Simulation summary

DFT (PBEsol) gives HfTi2VO8 [Pmmm] an energy of formation of -3.03 eV/atom. DFT-LDA predicts that Cd2MnSeTe2 [Imm2] ((001)-plane biaxial strain: -2%) has a net moment of 0.83 μB/atom. PET-MAD-S 1.6 (machine-learned potential) gives ordered AlAs0.5Sb0.5 [P-4m2] an elastic constant C44 of 43.89 GPa. MACE-MPA-0 (machine-learned potential) predicts that ordered Mg2Ge0.5Si0.5O4 [I-4] has a bulk modulus of 93 GPa. DFT (PBEsol) gives SnPb5C4Ge2 [P3m1] (at 2 GPa) a volume of 20.7 Å³/atom. DFT (PBE) gives HfZr2SiO8 [Pmm2] a hole mass (harmonic mean over directions) of 1.291 m_e. DFT (PBEsol) gives K2AgI3 [P-3m1] (remark: doubtful) a hole mass (harmonic mean over directions) of 1.085 m_e. r2SCAN meta-GGA gives ordered PbZnSe0.5Te1.5 [R3m] (remark: doubtful: it includes the strain energy of another functional's geometry) an energy of formation of -0.44 eV/atom.